DFT results

Q: What does r2SCAN give for Ag11CdY6Sr12 (space group Amm2, #38)?
A: The mean density of states in a window of roughly ±0.4 eV centred on E_F is 0.856 states/eV per atom.

Task: estimate the r2SCAN+D3(BJ) result for a neutral vacant Ge site (Va(Ge)) in AgMg2GeTe4 (space group I-42m, #121) (32-site supercell, all Δμ = 0 relative to the elemental phases).
Answer: ΔE_f 0.1 eV